HISS run on TaPt5, (110) film, about 14 Å thick ({311} on the underlying cubic axes), with Rh for the outermost Pt finished: density of states within about 0.2 eV of the Fermi level = 0.456 states/eV per atom
TM run on cubic YPo [Fm3̄m], (101̄0) facet, film thickness 7.6 Å finished: density of states within about 0.2 eV of the Fermi level = 0.757 states/eV per atom
DFT-r2SCAN run on TiTaMn, film with its surfaces parallel to the (110) planes, about 11 Å thick, with hafnium in place of the outermost manganese finished: density of states within about 0.2 eV of the Fermi level = 0.892 states/eV per atom
DFT-r2SCAN run on orthorhombic GaAl₂PAs₂ [Immm], (001) facet, film thickness 11.3 Å finished: density of states within about 0.2 eV of the Fermi level = 0.238 states/eV per atom
DFT-r2SCAN run on orthorhombic Ga₃NPSb [Imm2], (100) facet, film thickness 7.3 Å finished: density of states within about 0.2 eV of the Fermi level = 0.126 states/eV per atom
DFT-HSE06 run on triclinic Ag₅In₂Sn₂ [P1̄], (010) facet, film thickness 10.2 Å (remark: doubtful) finished: density of states within about 0.2 eV of the Fermi level = 0.280 states/eV per atom
vdW-DF-C09 run on monoclinic Zr₂TaS₆ [C2/m], two-dimensional crystal, 2L finished: density of states within about 0.2 eV of the Fermi level = 0.352 states/eV per atom
DFT-PBEsol run on Co3Zn [R-3m], (10-10) surface, 6.5 Å film finished: density of states within about 0.2 eV of the Fermi level = 1.133 states/eV per atom, spin polarisation near the Fermi level = -60.78 %, largest spin moment on one atom = 1.837 μB
r2SCAN+SOC run on tetragonal NbCu₂ [I4/mmm] finished: density of states within about 0.2 eV of the Fermi level = 0.709 states/eV per atom, mean Fermi velocity = 5.783 10⁵ m/s
DFT-r2SCAN run on orthorhombic Ti₂BN [Cmcm], (100) facet, film thickness 7.8 Å finished: density of states within about 0.2 eV of the Fermi level = 0.477 states/eV per atom
HSEsol run on tetragonal SrRuSi₃ [I4mm], (100) facet, film thickness 8.4 Å finished: density of states within about 0.2 eV of the Fermi level = 0.391 states/eV per atom
DFT-PBEsol run on ScZr3Cu4 [P4/mmm], (110) surface, 9.1 Å film finished: density of states within about 0.2 eV of the Fermi level = 1.062 states/eV per atom